Calculated properties

ordered Mg0.5Zn0.5Sc3Ti4N8 [P222, orthorhombic] by r2SCAN -> shear modulus 180 GPa, Young's modulus 434 GPa
Cs2FeO4 (cesium ferrate) [Pnma, orthorhombic] by r2SCAN (remark: the magnetic order is undecided) -> magnetic moment 0.00 μB per atom
ordered Sc1.5Al0.5B2N [R-3m, rhombohedral], spin-orbit: if heavy by phonons alone in r²SCAN, at 300 K -> phonon-limited resistivity at 300 K 24.93 μΩ cm, mean free path of electrons at 300 K in r2SCAN, with any correction for spin-orbit coupling 8.6 nm
AlBe16Pd4Li3 [P-43m, cubic] by r2SCAN -> shear modulus 112 GPa, Young's modulus 260 GPa